Relaxed structures from a DFT study of these cases:
- N on Si's site with added H near the interface of SiO2 on Si(001) (model 3)
- N on Si's site near the interface of SiO2 on Si(001) (model 3)

They can include metastable forms and reference structures, such as a clean host or a free molecule. Learned potentials proposed many of the starting structures, and made any amorphous part.

A periodic cell (H7NO69Si132, charge -2), relaxed in r2SCAN:
209
Lattice="10.8886 0 0 0 10.8886 0 0.5359 0.1607 30.0152" pbc="T T T"
O 8.335 2.676 0.247
O 2.827 8.163 0.153
Si 1.672 7.075 0.626
Si 3.942 9.287 0.642
Si 1.304 1.254 0.734
Si 4.413 4.099 0.651
Si 7.256 1.545 0.788
Si 9.451 3.743 0.842
Si 7.471 7.347 0.78
Si 9.152 9.079 0.753
Si 2.832 5.385 1.869
Si 8.342 5.484 1.982
Si 0.103 8.18 1.982
Si 5.592 8.176 1.952
Si 2.841 10.886 1.992
Si 5.687 2.75 2.069
Si 8.305 10.816 2.106
Si 0.057 2.582 2.188
Si 4.247 1.351 3.343
Si 1.507 4.047 3.337
Si 4.241 6.728 3.282
Si 7.006 4.121 3.421
Si 9.732 6.753 3.392
Si 1.472 9.526 3.372
Si 6.857 9.527 3.424
Si 9.648 1.224 3.532
Si 2.875 2.699 4.71
Si 5.578 5.427 4.74
Si 2.868 8.109 4.663
Si 8.293 8.124 4.71
Si 8.311 2.682 4.785
Si 0.177 5.389 4.753
Si 0.159 10.805 4.839
Si 5.55 10.889 4.782
Si 1.526 1.333 6.109
Si 6.94 1.327 6.144
Si 4.232 4.049 6.098
Si 9.704 4.021 6.118
Si 1.533 6.764 6.091
Si 6.947 6.777 6.106
Si 9.646 9.445 6.133
Si 4.196 9.474 6.083
Si 8.314 5.382 7.445
Si 0.164 2.664 7.49
Si 5.589 2.697 7.474
Si 2.879 5.408 7.472
Si 0.138 8.091 7.463
Si 5.576 8.139 7.462
Si 2.862 10.84 7.459
Si 8.301 10.818 7.501
Si 4.244 1.307 8.801
Si 9.669 1.308 8.849
Si 1.542 4.019 8.837
Si 6.967 4.037 8.836
Si 9.683 6.71 8.819
Si 4.229 6.778 8.846
Si 1.489 9.476 8.811
Si 6.931 9.453 8.877
Si 2.941 2.675 10.185
Si 8.306 2.661 10.214
Si 5.589 5.393 10.182
Si 11.054 5.365 10.18
Si 8.278 7.994 10.2
Si 2.847 8.149 10.202
Si 11.029 10.814 10.191
Si 5.598 10.895 10.197
Si 1.568 1.298 11.495
Si 1.512 6.726 11.547
Si 9.629 9.396 11.481
Si 4.225 9.54 11.538
Si 6.859 1.413 11.615
Si 4.318 4.02 11.589
Si 9.685 4.039 11.556
Si 6.942 6.623 11.663
Si 8.223 10.769 12.744
Si 0.23 2.663 12.818
Si 5.57 8.14 12.846
Si 2.972 5.444 12.9
Si 10.907 7.986 12.858
Si 2.903 10.908 12.952
Si 8.194 5.091 13.096
Si 5.77 3.03 13.231
N 7.485 3.594 13.774
Si 9.674 1.199 13.955
Si 1.436 9.387 14.097
Si 1.587 4.061 14.194
H 5.196 4.146 14.166
Si 6.879 9.501 14.23
Si 4.314 6.843 14.301
Si 4.246 1.492 14.363
Si 9.525 6.678 14.36
Si 8.309 2.692 15.062
Si 10.915 10.707 15.35
Si 2.82 8.18 15.51
Si 11.1 5.395 15.552
Si 5.92 5.722 15.618
Si 5.55 10.903 15.622
Si 8.197 8.182 15.677
Si 3.057 3.056 15.785
O 1.045 0.859 16.11
Si 9.937 3.633 16.525
Si 7.239 1.282 16.691
Si 9.352 9.816 16.829
Si 4.258 4.76 16.859
Si 1.768 6.595 16.872
Si 3.979 9.667 16.881
Si 0.703 2.063 17.136
O 8.384 0.212 17.244
O 2.19 2.721 17.208
Si 6.797 7.217 17.301
O 2.987 5.669 17.451
H 3.068 10.641 17.549
H 9.384 4.001 17.844
O 6.784 2.192 17.98
O 1.005 7.296 18.141
O 4.959 4.143 18.223
O 9.91 9.107 18.224
Si 5.364 8.644 18.419
O 11.082 1.352 18.511
Si 6.302 3.488 18.813
O 9.514 6.511 18.923
Si 10.551 7.763 18.888
O 7.522 4.551 18.986
Si 7.924 6.135 19.117
O 5.924 9.94 19.31
O 4.738 7.628 19.584
Si 10.857 1.322 20.093
O 5.887 3.003 20.301
O 10.999 8.188 20.397
O 9.278 1.274 20.522
O 0.65 2.657 20.675
O 7.72 6.439 20.74
O 0.632 10.843 20.689
Si 5.603 10.464 20.799
O 4.556 0.803 20.878
O 3.267 3.064 20.944
Si 4.703 2.385 21.189
Si 4.562 7.726 21.18
Si 10.877 9.497 21.324
O 6.982 0.12 21.438
O 1.572 5.021 21.4
Si 1.791 3.4 21.523
O 3.032 7.332 21.541
Si 8.558 0.32 21.623
O 4.948 9.238 21.648
O 9.295 9.767 21.592
O 5.499 6.703 22.016
Si 7.015 6.169 22.164
Si 2.304 6.125 22.323
O 7.009 4.599 22.617
O 5.178 2.627 22.729
O 0.728 9.226 22.736
O 1.58 2.854 23.033
O 8.769 0.972 23.088
O 3.429 5.283 23.133
O 1.295 6.747 23.42
O 7.715 6.995 23.382
Si 6.203 3.554 23.564
H 2.063 3.257 23.76
Si 0.647 8.138 23.918
O 10.014 7.831 24.299
O 7.18 2.582 24.418
Si 8.066 1.228 24.506
O 5.354 4.421 24.646
Si 3.914 5.14 24.651
Si 8.586 7.254 24.713
O 7.155 10.823 24.93
O 1.397 8.706 25.219
O 2.77 4.192 25.322
O 4.014 6.588 25.348
O 8.761 5.849 25.526
O 9.27 1.457 25.564
O 7.93 8.379 25.691
O 5.414 8.841 25.745
Si 6.861 9.571 25.93
H 2.859 10.646 25.912
O 0.747 2.682 26.157
Si 4.516 7.671 26.441
Si 2.142 9.475 26.426
Si 2.026 3.562 26.609
Si 10.143 2.246 26.662
O 9.363 3.635 26.999
Si 8.969 5.213 27.001
O 3.216 8.414 27.063
O 3.099 2.614 27.356
O 5.272 4.146 27.419
O 6.92 10.188 27.432
O 1.058 9.971 27.523
O 1.605 4.788 27.563
O 5.365 6.833 27.55
O 5.356 1.435 27.748
O 10.168 6.041 27.741
O 7.579 5.374 27.8
O 10.344 1.203 27.894
Si 4.556 2.812 28.025
Si 6.001 5.441 28.102
Si 6.14 0.224 28.508
Si 0.574 5.513 28.575
Si 11.014 10.769 28.579
O 9.916 9.738 29.188
O 1.389 6.697 29.307
O 5.092 10.172 29.31
H 7.723 7.27 29.36
O 7.205 0.922 29.49
O 4.422 3.103 29.609
O 10.922 4.407 29.611
O 5.767 5.339 29.707
H 2.376 2.359 29.766
O 0.98 0.322 29.87

A periodic cell (H7NO69Si132, charge -1, net moment 1 μB), relaxed in r2SCAN:
209
Lattice="10.8886 0 0 0 10.8886 0 0.5359 0.1607 30.0152" pbc="T T T"
O 8.344 2.683 0.246
O 2.836 8.168 0.154
Si 4.427 4.098 0.644
Si 1.682 7.079 0.619
Si 3.951 9.293 0.637
Si 1.311 1.262 0.723
Si 9.163 9.082 0.749
Si 7.268 1.546 0.779
Si 9.461 3.749 0.836
Si 7.479 7.356 0.77
Si 2.844 5.39 1.86
Si 5.602 8.185 1.945
Si 8.354 5.496 1.969
Si 0.115 8.187 1.976
Si 2.851 10.897 1.981
Si 5.703 2.754 2.064
Si 8.319 10.822 2.1
Si 0.069 2.591 2.182
Si 4.255 1.36 3.335
Si 1.518 4.057 3.329
Si 4.252 6.737 3.272
Si 7.023 4.138 3.406
Si 9.744 6.762 3.384
Si 1.483 9.539 3.36
Si 6.867 9.536 3.415
Si 9.658 1.235 3.524
Si 2.881 8.124 4.649
Si 2.885 2.709 4.703
Si 0.193 5.403 4.745
Si 5.591 5.436 4.726
Si 8.305 8.135 4.698
Si 8.332 2.709 4.769
Si 0.171 10.817 4.826
Si 5.56 10.9 4.772
Si 1.536 1.342 6.102
Si 6.946 1.366 6.111
Si 9.73 4.034 6.117
Si 4.242 4.064 6.083
Si 1.551 6.78 6.078
Si 6.963 6.78 6.089
Si 4.207 9.485 6.075
Si 9.657 9.462 6.117
Si 8.332 5.392 7.433
Si 0.154 8.106 7.444
Si 5.587 8.137 7.44
Si 8.314 10.873 7.449
Si 0.2 2.685 7.498
Si 5.592 2.714 7.462
Si 2.898 5.423 7.46
Si 2.869 10.852 7.452
Si 4.235 1.339 8.798
Si 9.683 1.329 8.834
Si 6.971 4.055 8.822
Si 9.704 6.724 8.796
Si 4.249 6.778 8.844
Si 1.498 9.486 8.803
Si 6.943 9.505 8.787
Si 1.587 4.04 8.854
Si 8.307 8.096 10.089
Si 5.56 10.855 10.137
Si 2.98 2.703 10.245
Si 8.309 2.684 10.2
Si 5.63 5.412 10.197
Si 11.066 5.372 10.172
Si 2.855 8.145 10.186
Si 11.045 10.841 10.175
Si 9.669 9.399 11.449
Si 1.546 1.329 11.51
Si 6.917 1.278 11.511
Si 9.676 4.066 11.549
Si 1.549 6.71 11.538
Si 6.974 6.801 11.531
Si 4.195 9.55 11.539
Si 4.414 4.027 11.669
Si 8.243 10.706 12.75
Si 11.069 2.675 12.838
Si 10.98 8.029 12.83
Si 5.562 8.17 12.833
Si 2.987 5.42 12.921
Si 8.344 5.478 12.871
Si 2.846 10.898 12.959
Si 5.748 2.582 13.094
Si 9.626 1.191 13.967
Si 1.418 9.409 14.127
N 6.966 3.238 14.195
Si 1.562 4.053 14.192
Si 9.629 6.782 14.324
Si 4.299 6.869 14.293
Si 6.868 9.489 14.254
Si 4.166 1.383 14.417
H 6.634 4.123 14.658
Si 8.187 2.472 15.214
Si 10.865 10.704 15.384
Si 11.054 5.363 15.543
Si 2.768 8.14 15.524
Si 5.82 5.797 15.706
Si 8.222 8.169 15.658
Si 5.521 10.836 15.69
Si 3.011 3.029 15.771
O 1.014 0.859 16.111
Si 9.857 3.601 16.5
Si 7.22 1.119 16.865
Si 4.216 4.707 16.88
Si 1.728 6.526 16.889
Si 3.94 9.584 16.915
Si 9.355 9.747 16.893
Si 0.658 2.06 17.14
O 2.148 2.721 17.195
Si 6.847 7.195 17.309
O 8.321 10.917 17.432
O 2.933 5.586 17.465
H 3.044 10.567 17.59
H 9.358 3.993 17.831
O 6.749 2.067 18.115
O 4.939 4.031 18.193
O 1.013 7.212 18.185
O 9.933 9 18.242
Si 5.359 8.591 18.437
O 11.041 1.349 18.51
Si 6.268 3.419 18.86
Si 10.56 7.672 18.938
O 7.489 4.489 18.966
O 9.52 6.421 18.956
Si 7.927 6.057 19.135
O 5.902 9.902 19.302
O 4.781 7.551 19.593
Si 10.837 1.288 20.099
O 5.838 3.032 20.363
O 10.991 8.124 20.438
O 9.26 1.235 20.525
O 0.633 2.615 20.689
O 7.691 6.375 20.738
O 0.616 10.794 20.654
Si 5.59 10.432 20.798
O 4.56 0.782 20.874
O 3.234 3.016 21.003
Si 4.677 2.355 21.241
Si 4.561 7.679 21.189
Si 10.873 9.461 21.335
O 1.546 4.987 21.418
O 6.976 10.956 21.431
O 3.027 7.28 21.513
Si 8.547 0.283 21.634
Si 1.754 3.366 21.561
O 4.92 9.204 21.629
O 9.293 9.734 21.605
O 5.5 6.682 22.047
Si 7.01 6.127 22.184
Si 2.295 6.094 22.328
O 6.997 4.56 22.633
O 0.74 9.219 22.741
O 5.168 2.576 22.776
O 8.752 0.952 23.088
O 1.516 2.836 23.07
O 3.425 5.257 23.133
O 1.304 6.74 23.424
O 7.738 6.963 23.373
Si 6.196 3.521 23.594
H 1.998 3.237 23.8
Si 0.656 8.13 23.926
O 10.02 7.826 24.298
O 7.183 2.562 24.445
Si 8.07 1.209 24.518
O 5.348 4.405 24.66
Si 3.908 5.125 24.655
Si 8.597 7.235 24.712
O 7.162 10.802 24.936
O 1.403 8.702 25.225
O 2.764 4.178 25.323
O 4.01 6.575 25.348
O 8.776 5.831 25.521
O 9.285 1.44 25.563
O 7.929 8.353 25.687
O 5.416 8.827 25.742
Si 6.866 9.55 25.932
H 2.874 10.638 25.914
O 0.754 2.672 26.17
Si 4.517 7.658 26.438
Si 2.154 9.47 26.429
Si 2.034 3.551 26.619
Si 10.148 2.236 26.665
O 9.366 3.622 27.002
Si 8.98 5.202 26.999
O 3.221 8.403 27.067
O 3.112 2.605 27.361
O 5.287 4.139 27.422
O 6.929 10.168 27.435
O 5.37 6.824 27.548
O 1.074 9.971 27.529
O 1.624 4.782 27.572
O 5.375 1.43 27.743
O 10.18 6.033 27.735
O 7.591 5.374 27.8
O 10.345 1.197 27.902
Si 4.572 2.804 28.024
Si 6.013 5.437 28.098
Si 6.154 0.218 28.502
Si 0.587 5.513 28.57
Si 11.024 10.767 28.578
O 9.927 9.733 29.187
O 1.396 6.701 29.304
O 5.101 10.176 29.308
H 7.73 7.279 29.351
O 7.22 0.915 29.488
O 4.439 3.094 29.612
O 10.938 4.41 29.612
O 5.781 5.339 29.706
H 2.379 2.366 29.753
O 0.982 0.322 29.877

A periodic cell (H7NO69Si132, charge -1, net moment 1 μB), relaxed in r2SCAN:
209
Lattice="10.8886 0 0 0 10.8886 0 0.5359 0.1607 30.0152" pbc="T T T"
O 2.836 8.154 0.158
O 8.346 2.666 0.252
Si 1.682 7.068 0.635
Si 1.316 1.243 0.741
Si 4.426 4.094 0.66
Si 3.95 9.277 0.65
Si 7.267 1.537 0.796
Si 9.463 3.73 0.85
Si 7.483 7.335 0.793
Si 9.159 9.067 0.763
Si 2.842 5.378 1.872
Si 8.357 5.47 1.988
Si 0.111 8.172 1.987
Si 5.601 8.168 1.954
Si 2.851 10.874 1.998
Si 5.702 2.743 2.075
Si 8.313 10.804 2.11
Si 0.068 2.568 2.192
Si 4.258 1.343 3.342
Si 1.519 4.034 3.335
Si 4.251 6.72 3.283
Si 7.023 4.111 3.431
Si 9.746 6.74 3.394
Si 1.482 9.515 3.375
Si 6.865 9.516 3.425
Si 9.656 1.211 3.533
Si 2.886 2.688 4.699
Si 0.192 5.374 4.743
Si 5.586 5.417 4.731
Si 2.88 8.098 4.654
Si 8.303 8.111 4.691
Si 8.329 2.671 4.781
Si 0.167 10.792 4.83
Si 5.558 10.879 4.771
Si 1.538 1.319 6.094
Si 6.953 1.314 6.129
Si 4.239 4.04 6.085
Si 9.731 4.004 6.114
Si 1.547 6.749 6.077
Si 6.961 6.763 6.089
Si 9.656 9.426 6.115
Si 4.206 9.466 6.072
Si 5.597 2.684 7.442
Si 8.333 5.368 7.412
Si 0.151 8.076 7.433
Si 5.584 8.12 7.429
Si 2.867 10.827 7.436
Si 0.199 2.652 7.479
Si 2.886 5.393 7.452
Si 8.313 10.8 7.466
Si 4.244 1.307 8.771
Si 9.695 1.278 8.805
Si 1.574 4.006 8.845
Si 6.977 4.027 8.794
Si 9.701 6.692 8.787
Si 4.23 6.771 8.816
Si 6.947 9.424 8.834
Si 1.497 9.46 8.784
Si 8.331 2.647 10.138
Si 5.61 5.396 10.123
Si 8.303 7.984 10.149
Si 5.569 10.836 10.114
Si 2.982 2.665 10.202
Si 11.06 5.351 10.151
Si 2.846 8.132 10.169
Si 11.046 10.798 10.156
Si 9.653 9.372 11.439
Si 1.575 1.283 11.471
Si 6.919 1.293 11.467
Si 9.695 4.002 11.51
Si 1.523 6.704 11.518
Si 4.212 9.528 11.507
Si 4.389 4.044 11.589
Si 6.953 6.622 11.596
Si 8.245 10.724 12.71
Si 11.112 2.639 12.787
Si 10.916 7.97 12.821
Si 5.593 8.143 12.787
Si 2.968 5.404 12.88
Si 2.909 10.912 12.926
Si 5.895 2.798 12.978
Si 8.172 5.056 12.981
N 7.304 3.652 13.783
Si 9.637 1.209 13.925
Si 1.418 9.392 14.086
Si 1.55 4.052 14.17
Si 4.263 6.898 14.22
Si 6.864 9.502 14.2
Si 4.281 1.516 14.347
Si 9.504 6.649 14.294
Si 8.23 2.688 15.019
Si 10.881 10.713 15.331
H 6.611 5.042 15.422
Si 11.05 5.381 15.52
Si 2.779 8.163 15.516
Si 8.205 8.186 15.62
Si 5.53 10.889 15.608
Si 3.008 3.048 15.747
Si 5.6 6.006 15.924
O 1.015 0.86 16.09
Si 9.88 3.621 16.483
Si 7.195 1.277 16.675
Si 9.328 9.823 16.816
Si 1.676 6.586 16.87
Si 3.937 9.674 16.867
Si 4.079 4.709 16.992
Si 0.658 2.055 17.124
O 8.348 0.213 17.208
O 2.156 2.706 17.177
Si 6.858 7.348 17.37
O 2.811 5.61 17.544
H 3.017 10.651 17.512
H 9.31 4.002 17.791
O 6.749 2.198 17.955
O 0.928 7.364 18.09
O 9.81 9.109 18.23
O 4.862 4.05 18.268
Si 5.32 8.709 18.443
O 11.037 1.362 18.499
Si 6.253 3.458 18.833
O 7.433 4.575 18.929
O 9.487 6.499 18.911
Si 10.491 7.783 18.892
Si 7.907 6.125 19.15
O 5.885 9.994 19.313
O 4.737 7.647 19.575
Si 10.85 1.331 20.095
O 5.897 2.973 20.325
O 10.957 8.199 20.388
O 9.276 1.298 20.538
O 0.675 2.66 20.646
O 0.622 10.841 20.663
O 7.727 6.402 20.76
Si 5.591 10.483 20.829
O 4.532 0.807 20.921
O 3.279 3.087 20.953
Si 4.697 2.387 21.231
Si 4.56 7.723 21.186
Si 10.864 9.509 21.33
O 6.98 0.135 21.432
O 1.568 5.026 21.405
Si 1.794 3.407 21.528
O 3.031 7.323 21.525
Si 8.553 0.344 21.644
O 4.955 9.231 21.648
O 9.287 9.79 21.601
O 5.504 6.693 21.995
Si 7.013 6.155 22.195
Si 2.303 6.127 22.334
O 7.003 4.588 22.637
O 0.733 9.23 22.723
O 5.177 2.628 22.76
O 1.571 2.843 23.025
O 8.752 0.997 23.102
O 3.43 5.29 23.14
O 1.295 6.761 23.418
O 7.71 6.995 23.393
Si 6.199 3.554 23.605
H 2.024 3.245 23.774
Si 0.646 8.152 23.922
O 10.007 7.847 24.279
Si 8.061 1.228 24.536
O 7.172 2.583 24.455
O 5.346 4.435 24.663
Si 3.898 5.142 24.669
Si 8.592 7.258 24.727
O 7.153 10.816 24.934
O 1.396 8.726 25.214
O 2.756 4.182 25.317
O 3.994 6.59 25.36
O 8.783 5.853 25.527
O 9.272 1.45 25.581
O 7.934 8.379 25.699
O 5.415 8.831 25.749
Si 6.858 9.567 25.943
H 2.86 10.657 25.918
O 0.746 2.673 26.168
Si 2.14 9.487 26.432
Si 4.508 7.671 26.454
Si 2.024 3.556 26.62
Si 10.143 2.244 26.682
O 9.363 3.635 27.003
Si 8.975 5.215 27.009
O 3.209 8.422 27.067
O 3.104 2.614 27.361
O 5.274 4.144 27.425
O 6.92 10.187 27.44
O 1.05 9.977 27.521
O 1.605 4.789 27.564
O 5.354 6.829 27.56
O 5.359 1.432 27.755
O 7.576 5.384 27.788
O 10.171 6.04 27.753
O 10.34 1.204 27.915
Si 4.561 2.81 28.035
Si 6.001 5.441 28.109
Si 6.141 0.222 28.52
Si 0.579 5.509 28.585
Si 11.014 10.767 28.592
O 9.921 9.731 29.199
O 1.399 6.69 29.316
O 5.095 10.167 29.319
H 7.733 7.252 29.374
O 7.208 0.918 29.5
O 4.43 3.1 29.619
O 10.931 4.399 29.617
O 5.78 5.334 29.715
H 2.392 2.348 29.777
O 0.989 0.313 29.878

A periodic cell (H7NO69Si132), relaxed in r2SCAN:
209
Lattice="10.8886 0 0 0 10.8886 0 0.5359 0.1607 30.0152" pbc="T T T"
O 2.804 8.175 0.158
O 8.307 2.688 0.252
Si 4.39 4.091 0.634
Si 1.65 7.082 0.613
Si 3.924 9.298 0.631
Si 1.277 1.268 0.73
Si 9.129 9.085 0.745
Si 7.235 1.546 0.778
Si 9.423 3.757 0.84
Si 7.441 7.358 0.777
Si 2.807 5.39 1.854
Si 2.817 0.011 1.983
Si 8.306 5.496 1.984
Si 0.076 8.185 1.972
Si 5.563 8.187 1.953
Si 5.655 2.746 2.058
Si 8.282 10.824 2.102
Si 10.915 2.594 2.188
Si 4.211 1.365 3.342
Si 1.472 4.066 3.33
Si 4.204 6.738 3.273
Si 6.955 4.131 3.41
Si 9.7 6.772 3.388
Si 1.436 9.543 3.357
Si 6.826 9.544 3.419
Si 9.607 1.244 3.53
Si 2.828 8.123 4.648
Si 2.833 2.715 4.705
Si 0.144 5.41 4.749
Si 5.527 5.433 4.737
Si 8.26 8.143 4.705
Si 8.26 2.705 4.776
Si 0.117 10.819 4.827
Si 5.513 10.903 4.778
Si 1.472 1.354 6.096
Si 6.891 1.353 6.141
Si 4.17 4.07 6.107
Si 9.645 4.056 6.102
Si 1.496 6.79 6.09
Si 6.91 6.782 6.083
Si 4.154 9.485 6.068
Si 9.607 9.47 6.135
Si 5.533 8.129 7.429
Si 2.807 10.853 7.432
Si 5.538 2.724 7.474
Si 10.976 2.689 7.461
Si 2.812 5.426 7.494
Si 8.279 5.422 7.452
Si 10.989 8.115 7.464
Si 8.255 10.851 7.498
Si 4.161 1.337 8.771
Si 1.397 4.062 8.834
Si 6.923 4.075 8.832
Si 4.205 6.787 8.845
Si 9.639 6.763 8.844
Si 6.888 9.44 8.827
Si 1.448 9.503 8.809
Si 9.617 1.35 8.854
Si 2.787 2.691 10.118
Si 5.501 10.836 10.094
Si 8.254 2.721 10.231
Si 5.586 5.428 10.21
Si 8.258 8.073 10.222
Si 2.812 8.154 10.177
Si 10.985 10.855 10.182
Si 10.931 5.396 10.257
Si 6.83 1.283 11.446
Si 4.155 4.042 11.449
Si 1.475 1.34 11.516
Si 1.491 6.752 11.541
Si 9.605 9.497 11.527
Si 4.163 9.551 11.523
Si 9.545 4.083 11.711
Si 6.951 6.698 11.69
Si 5.403 2.584 12.759
Si 10.97 8.101 12.837
Si 5.594 8.232 12.821
Si 8.214 10.894 12.826
Si 11.06 2.728 12.872
Si 2.951 5.445 12.885
Si 2.826 10.913 12.925
Si 8.248 5.396 13.33
H 6.318 3.476 13.494
Si 9.491 1.501 14.094
Si 1.435 9.461 14.118
Si 1.584 4.084 14.217
Si 4.431 6.804 14.207
Si 6.899 9.556 14.255
Si 4.157 1.385 14.359
Si 9.724 6.869 14.402
N 7.472 4.643 14.827
Si 10.869 10.862 15.335
Si 8.278 3.115 15.486
Si 2.919 8.194 15.461
Si 0.304 5.45 15.611
Si 6.113 5.607 15.587
Si 3.068 3.004 15.736
Si 8.29 8.281 15.677
Si 5.608 10.964 15.653
O 1.081 0.96 16.049
Si 7.264 1.35 16.84
Si 10.138 3.743 16.794
Si 4.381 4.612 16.783
Si 1.923 6.616 16.851
Si 4.051 9.666 16.866
Si 9.429 9.891 16.876
Si 0.83 2.064 17.212
O 2.343 2.678 17.23
O 8.427 0.261 17.291
O 3.243 5.716 17.277
Si 6.959 7.147 17.251
H 3.097 10.565 17.576
O 1.156 7.262 18.148
O 6.792 2.064 18.23
O 5.066 4.059 18.152
H 9.819 4.128 18.183
O 10.053 9.101 18.189
Si 5.406 8.549 18.361
O 0.333 1.252 18.523
Si 6.368 3.474 18.901
O 7.617 4.519 18.909
O 9.622 6.535 18.93
Si 10.695 7.765 18.89
Si 8.053 6.09 19.133
O 6.046 9.826 19.209
O 4.791 7.545 19.517
Si 10.958 1.284 20.116
O 5.896 3.184 20.402
O 11.141 8.201 20.384
O 9.373 1.222 20.5
O 0.709 2.661 20.633
O 4.726 0.827 20.704
O 7.792 6.351 20.733
Si 5.704 10.43 20.682
O 0.752 10.836 20.747
O 3.3 2.983 20.995
Si 4.606 7.703 21.125
Si 4.764 2.368 21.213
O 7.086 10.919 21.334
O 1.647 5.003 21.379
Si 10.992 9.479 21.361
Si 1.827 3.383 21.54
O 3.086 7.303 21.496
O 4.967 9.24 21.513
Si 8.642 0.271 21.605
O 9.403 9.73 21.588
O 5.568 6.714 21.959
Si 7.057 6.133 22.169
Si 2.375 6.104 22.315
O 7.008 4.576 22.643
O 5.246 2.523 22.755
O 0.81 9.186 22.774
O 1.547 2.855 23.039
O 8.78 0.941 23.061
O 3.508 5.265 23.115
O 1.375 6.717 23.419
O 7.757 6.98 23.361
Si 6.231 3.506 23.593
H 1.994 3.257 23.791
Si 0.697 8.084 23.948
O 10.058 7.755 24.279
O 7.241 2.564 24.432
Si 8.105 1.196 24.499
O 5.353 4.346 24.667
Si 3.937 5.112 24.656
Si 8.616 7.225 24.71
O 7.185 10.799 24.918
O 2.752 4.203 25.306
O 4.056 6.56 25.347
O 1.406 8.643 25.27
O 9.322 1.412 25.542
O 8.742 5.816 25.52
O 7.976 8.37 25.672
O 5.451 8.81 25.726
Si 6.891 9.55 25.921
H 2.856 10.616 25.909
O 0.76 2.676 26.145
Si 4.552 7.65 26.437
Si 2.164 9.443 26.451
Si 10.163 2.223 26.649
Si 2.035 3.556 26.604
O 9.364 3.601 26.985
Si 8.973 5.18 26.992
O 3.26 8.395 27.072
O 3.117 2.601 27.327
O 5.288 4.137 27.422
O 6.928 10.17 27.424
O 1.622 4.761 27.589
O 5.404 6.821 27.551
O 1.091 9.941 27.561
O 5.368 1.426 27.741
O 10.181 6.018 27.706
O 7.602 5.344 27.825
O 10.367 1.187 27.887
Si 4.565 2.801 28.012
Si 6.021 5.426 28.107
Si 6.145 0.21 28.495
Si 0.574 5.506 28.565
Si 11.022 10.754 28.581
O 9.908 9.734 29.186
O 1.376 6.703 29.295
O 5.091 10.168 29.305
H 7.686 7.279 29.36
O 7.205 0.906 29.488
O 4.404 3.092 29.599
O 10.901 4.429 29.624
O 5.764 5.329 29.713
H 2.342 2.375 29.76
O 0.957 0.316 29.894
